Simulation summary

tetragonal Sn5MgO6 [P4mm]
functional: r2SCAN+D3(BJ)
conduction-band effective mass: 0.38 m_e

tetragonal ordered Hf0.8Zr0.2N [I4/mmm]
functional: PBEsol
V/N: 11.4 A^3/atom

tetragonal Ni4Nb4Ge7 [I4/mmm]
functional: PBE
V/N: 14.6 A^3/atom

YSc4N5 [R-3m]
functional: r2SCAN
remark: without LO-TO splitting
highest optical phonon frequency at Γ: 647 cm^-1